Simulation summary

crystal; space group; system; theory; result
Sc16RuAl47; I4/mmm; -; r2SCAN; volume 17.0 Å³ per atom
(111) Au₅Sc₄Ca surface; P4/mmm; -; r2SCAN; surface energy 1.16 J/m²
Si2Se; Cmcm; (010) surface; r2SCAN+D4; ionization energy 4.81 eV
Cu2WSe4; I-42m; -; r2SCAN+rVV10; bulk modulus 29 GPa
Sc₅YN₆; C2/m; -; r2SCAN; "density 4.61 g/cm³; energy above competing phases 39 meV/atom; cohesive energy 6.51 eV/atom"
scheelite-type WBaO₄; -; -; r2SCAN+rVV10; magnetic moment 0.00 μB per atom
Sn₂CuSb₃; P-3m1; -; r2SCAN+rVV10; "shear modulus 24 GPa; Young's modulus 63 GPa"
(11-1) InHg₂AgSe₄ surface; Cm; -; r2SCAN; surface energy 0.21 J/m²
Ti2Sn3O10; Cmm2; -; the study of doping limits (r2SCAN, against HSE06's band edges); "n-type doping limit below the conduction-band bottom -0.126 eV; p-type doping limit above the valence-band top 1.43 eV"
angelellite (Fe₄O₁₁As₂); -; point defect Vac_O×; r2SCAN+U; change of the net moment by a vacancy 0.00 μB
Na₂Se₂O₇; P-1; -; r2SCAN; electronic permittivity by r2SCAN 2.62
tetragonal HfSrO₃; I4/mcm; point defect Y_Hf; the study of a defect (r2SCAN, against HSE06's band edges, with one trapped carrier's self-interaction removed); defect's formation energy in mid-gap, under the growth that favours it -0.09 eV